At the a collision-limit estimate on CCSD(T)//PBE0-D3(BJ) level, the gas-phase reaction BH2Et → BHEt + H (remark: not checked against measurements) shows a log10(k∞,max/s⁻¹) at 200 °C of -31.1, a log10(k∞,max/s⁻¹) at 300 °C of -22.7 and a log10(k∞,max/s⁻¹) at 400 °C of -16.8.
At the a collision-limit estimate on ωB97M-V//PBE0-D3(BJ) level, the gas-phase reaction [In(NEt2)3]2 → 2 In(NEt2)3 (remark: not checked against measurements) shows a log10(k∞,max/s⁻¹) at 200 °C of 2.3, a log10(k∞,max/s⁻¹) at 300 °C of 5.7 and a log10(k∞,max/s⁻¹) at 400 °C of 8.1.
According to a collision-limit estimate on ωB97M-V//PBE0-D3(BJ), the gas-phase reaction Sn(NMe2)3(OiPr) → Sn(NMe2)3 + OiPr (remark: not checked against measurements) has a log10(k∞,max/s⁻¹) at 200 °C of -15.3, a log10(k∞,max/s⁻¹) at 300 °C of -9.1 and a log10(k∞,max/s⁻¹) at 400 °C of -4.7.
At the a collision-limit estimate on CCSD(T)//PBE0-D3(BJ) level, the gas-phase reaction P(OSiMe3)3 → P(OSiMe3)2 + OSiMe3 (remark: not checked against measurements) shows a log10(k∞,max/s⁻¹) at 200 °C of -29.9, a log10(k∞,max/s⁻¹) at 300 °C of -21.0 and a log10(k∞,max/s⁻¹) at 400 °C of -14.7.
At the a collision-limit estimate on CCSD(T)//PBE0-D3(BJ) level, the gas-phase reaction SiF3(OMe) → SiF2(OMe) + F (remark: not checked against measurements) shows a log10(k∞,max/s⁻¹) at 200 °C of -58.0, a log10(k∞,max/s⁻¹) at 300 °C of -44.7 and a log10(k∞,max/s⁻¹) at 400 °C of -35.4.
At the a collision-limit estimate on ωB97M-V//PBE0-D3(BJ) level, the gas-phase reaction Ru(iPr-amd)2(CO)2 → Ru(iPr-amd)(CO)2 + iPr-amd (iPr-amd: N,N'-diisopropylacetamidinato) (remark: not checked against measurements) shows a log10(k∞,max/s⁻¹) at 200 °C of -12.0, a log10(k∞,max/s⁻¹) at 300 °C of -5.8 and a log10(k∞,max/s⁻¹) at 400 °C of -1.5.
According to a collision-limit estimate on PBE0-D3(BJ), the gas-phase reaction TeHCl → TeCl + H (remark: not checked against measurements; spin-orbit coupling is treated only roughly) has a log10(k∞,max/s⁻¹) at 200 °C of -11.7, a log10(k∞,max/s⁻¹) at 300 °C of -6.9 and a log10(k∞,max/s⁻¹) at 400 °C of -3.6.
At the a collision-limit estimate on CCSD(T)//PBE0-D3(BJ) level, the gas-phase reaction Ni(dmae)2 → Ni(dmae) + dmae (dmae: 2-dimethylaminoethoxo) (remark: not checked against measurements; a ground state's spin is unsure; the program warned about an electronic state) shows a log10(k∞,max/s⁻¹) at 200 °C of -30.8, a log10(k∞,max/s⁻¹) at 300 °C of -21.5 and a log10(k∞,max/s⁻¹) at 400 °C of -15.0.
According to a collision-limit estimate on ωB97M-V//PBE0-D3(BJ), the gas-phase reaction Rh(hfac)(CO)2 → Rh(hfac)(CO) + CO (hfac: hexafluoroacetylacetonato) (remark: not checked against measurements) has a log10(k∞,max/s⁻¹) at 200 °C of -3.6, a log10(k∞,max/s⁻¹) at 300 °C of 0.2 and a log10(k∞,max/s⁻¹) at 400 °C of 2.9.
At the a collision-limit estimate on PBE0-D3(BJ) level, the gas-phase reaction GeCl2(SMe2) → GeCl2 + Me2S (remark: not checked against measurements) shows a log10(k∞,max/s⁻¹) at 200 °C of 8.4, a log10(k∞,max/s⁻¹) at 300 °C of 10.0 and a log10(k∞,max/s⁻¹) at 400 °C of 11.1.
According to a collision-limit estimate on ωB97M-V//PBE0-D3(BJ), the gas-phase reaction ZrMe(NMe2)3 → Zr(NMe2)3 + Me (remark: not checked against measurements) has a log10(k∞,max/s⁻¹) at 200 °C of -16.7, a log10(k∞,max/s⁻¹) at 300 °C of -10.6 and a log10(k∞,max/s⁻¹) at 400 °C of -6.4.
According to a collision-limit estimate on ωB97M-V//PBE0-D3(BJ), the gas-phase reaction ZrCl3(OSiH3) → ZrCl2(OSiH3) + Cl (remark: not checked against measurements) has a log10(k∞,max/s⁻¹) at 200 °C of -35.2, a log10(k∞,max/s⁻¹) at 300 °C of -25.9 and a log10(k∞,max/s⁻¹) at 400 °C of -19.4.
At the a collision-limit estimate on PBE0-D3(BJ) level, the gas-phase reaction B(NiPr2)3 → B(NiPr2)2 + NiPr2 (remark: not checked against measurements) shows a log10(k∞,max/s⁻¹) at 200 °C of -18.1, a log10(k∞,max/s⁻¹) at 300 °C of -10.9 and a log10(k∞,max/s⁻¹) at 400 °C of -5.9.
At the a collision-limit estimate on ωB97M(2)//PBE0-D3(BJ) level, the gas-phase reaction YCl3(NCMe) → YCl3 + MeCN (NCMe: acetonitrile) (remark: not checked against measurements) shows a log10(k∞,max/s⁻¹) at 200 °C of 2.2, a log10(k∞,max/s⁻¹) at 300 °C of 4.7 and a log10(k∞,max/s⁻¹) at 400 °C of 6.5.
At the a collision-limit estimate on ωB97M-V//PBE0-D3(BJ) level, the gas-phase reaction SbMe2(iBu) → SbMe2 + iBu (remark: not checked against measurements) shows a log10(k∞,max/s⁻¹) at 200 °C of -6.5, a log10(k∞,max/s⁻¹) at 300 °C of -1.8 and a log10(k∞,max/s⁻¹) at 400 °C of 1.4.
According to a collision-limit estimate on ωB97M-V//PBE0-D3(BJ), the gas-phase reaction GeF4 → GeF3 + F (remark: not checked against measurements) has a log10(k∞,max/s⁻¹) at 200 °C of -37.9, a log10(k∞,max/s⁻¹) at 300 °C of -28.2 and a log10(k∞,max/s⁻¹) at 400 °C of -21.3.
According to a collision-limit estimate on PBE0-D3(BJ), the gas-phase reaction HfCl3(OtBu) → HfCl3 + OtBu (remark: not checked against measurements) has a log10(k∞,max/s⁻¹) at 200 °C of -36.9, a log10(k∞,max/s⁻¹) at 300 °C of -27.1 and a log10(k∞,max/s⁻¹) at 400 °C of -20.2.
At the a collision-limit estimate on ωB97M(2)//PBE0-D3(BJ) level, the gas-phase reaction GeF3(OH) → GeF2(OH) + F (remark: not checked against measurements) shows a log10(k∞,max/s⁻¹) at 200 °C of -40.0, a log10(k∞,max/s⁻¹) at 300 °C of -29.9 and a log10(k∞,max/s⁻¹) at 400 °C of -22.8.
At the a collision-limit estimate on CCSD(T)//PBE0-D3(BJ) level, the gas-phase reaction Zn(SH)2 → Zn(SH) + SH (remark: not checked against measurements) shows a log10(k∞,max/s⁻¹) at 200 °C of -21.8, a log10(k∞,max/s⁻¹) at 300 °C of -14.9 and a log10(k∞,max/s⁻¹) at 400 °C of -10.1.
According to a collision-limit estimate on ωB97M(2)//PBE0-D3(BJ), the gas-phase reaction AuMe(py) → AuMe + pyridine (py: pyridine) (remark: not checked against measurements) has a log10(k∞,max/s⁻¹) at 200 °C of 1.8, a log10(k∞,max/s⁻¹) at 300 °C of 4.6 and a log10(k∞,max/s⁻¹) at 400 °C of 6.5.
At the a collision-limit estimate on PBE0-D3(BJ) level, the gas-phase reaction GeMe3(NH2) → GeMe2(NH2) + Me (remark: not checked against measurements) shows a log10(k∞,max/s⁻¹) at 200 °C of -16.6, a log10(k∞,max/s⁻¹) at 300 °C of -10.5 and a log10(k∞,max/s⁻¹) at 400 °C of -6.3.
At the a collision-limit estimate on ωB97M-V//PBE0-D3(BJ) level, the gas-phase reaction Cu(nacnac)(SMe2) → Cu(nacnac) + Me2S (nacnac: N,N'-dimethyl-2,4-pentanediiminato) (remark: not checked against measurements) shows a log10(k∞,max/s⁻¹) at 200 °C of 8.0, a log10(k∞,max/s⁻¹) at 300 °C of 9.8 and a log10(k∞,max/s⁻¹) at 400 °C of 11.0.
At the a collision-limit estimate on ωB97M(2)//PBE0-D3(BJ) level, the gas-phase reaction TeH(OtBu) → TeH + OtBu (remark: not checked against measurements; spin-orbit coupling is treated only roughly) shows a log10(k∞,max/s⁻¹) at 200 °C of -5.9, a log10(k∞,max/s⁻¹) at 300 °C of -1.8 and a log10(k∞,max/s⁻¹) at 400 °C of 1.0.
At the a collision-limit estimate on PBE0-D3(BJ) level, the gas-phase reaction [ZnCl2]2 → 2 ZnCl2 (remark: not checked against measurements) shows a log10(k∞,max/s⁻¹) at 200 °C of 6.9, a log10(k∞,max/s⁻¹) at 300 °C of 8.5 and a log10(k∞,max/s⁻¹) at 400 °C of 9.7.
At the a collision-limit estimate on r²SCAN-D4//PBE0-D3(BJ) level, the gas-phase reaction ScFCl2 → ScCl2 + F (remark: not checked against measurements) shows a log10(k∞,max/s⁻¹) at 200 °C of -55.3, a log10(k∞,max/s⁻¹) at 300 °C of -42.7 and a log10(k∞,max/s⁻¹) at 400 °C of -33.9.
According to a collision-limit estimate on ωB97M(2)//PBE0-D3(BJ), the gas-phase reaction TiF(NMe2)3 → Ti(NMe2)3 + F (remark: not checked against measurements) has a log10(k∞,max/s⁻¹) at 200 °C of -51.2, a log10(k∞,max/s⁻¹) at 300 °C of -39.3 and a log10(k∞,max/s⁻¹) at 400 °C of -30.9.
At the a collision-limit estimate on ωB97M-V//PBE0-D3(BJ) level, the gas-phase reaction In(NMe2)2(OH) → In(NMe2)2 + OH (remark: not checked against measurements) shows a log10(k∞,max/s⁻¹) at 200 °C of -22.6, a log10(k∞,max/s⁻¹) at 300 °C of -15.6 and a log10(k∞,max/s⁻¹) at 400 °C of -10.7.
According to a collision-limit estimate on r²SCAN-D4//PBE0-D3(BJ), the gas-phase reaction InMe2(StBu) → InMe2 + StBu (remark: not checked against measurements) has a log10(k∞,max/s⁻¹) at 200 °C of -13.7, a log10(k∞,max/s⁻¹) at 300 °C of -7.9 and a log10(k∞,max/s⁻¹) at 400 °C of -3.8.
According to a collision-limit estimate on ωB97M(2)//PBE0-D3(BJ), the gas-phase reaction Pb(NEt2)4 → Pb(NEt2)3 + NEt2 (remark: not checked against measurements) has a log10(k∞,max/s⁻¹) at 200 °C of 6.8, a log10(k∞,max/s⁻¹) at 300 °C of 9.3 and a log10(k∞,max/s⁻¹) at 400 °C of 11.0.
According to a collision-limit estimate on r²SCAN-D4//PBE0-D3(BJ), the gas-phase reaction [Ca(OMe)2]2 → 2 Ca(OMe)2 (remark: not checked against measurements) has a log10(k∞,max/s⁻¹) at 200 °C of -7.9, a log10(k∞,max/s⁻¹) at 300 °C of -3.5 and a log10(k∞,max/s⁻¹) at 400 °C of -0.3.
According to a collision-limit estimate on ωB97M(2)//PBE0-D3(BJ), the gas-phase reaction SiH3(CH2Ph) → SiH3 + CH2Ph (remark: not checked against measurements) has a log10(k∞,max/s⁻¹) at 200 °C of -17.0, a log10(k∞,max/s⁻¹) at 300 °C of -10.8 and a log10(k∞,max/s⁻¹) at 400 °C of -6.4.
According to a collision-limit estimate on r²SCAN-D4//PBE0-D3(BJ), the gas-phase reaction Sc(tBu)Cl2 → ScCl2 + tBu (remark: not checked against measurements) has a log10(k∞,max/s⁻¹) at 200 °C of -6.8, a log10(k∞,max/s⁻¹) at 300 °C of -2.2 and a log10(k∞,max/s⁻¹) at 400 °C of 1.0.